formula	functional	shear modulus G [GPa]	Young's modulus of elasticity [GPa]	Poisson coefficient	D<sub>calc</sub> [g/cm3]	incompressibility K [GPa]	A<sub>U</sub>	measured
antifluorite K<sub>2</sub>S	r²SCAN+rVV10	9.8	25.4	0.30	1.84	21.3	0.04	density 1.805 g/cm³ (C1 (antifluorite))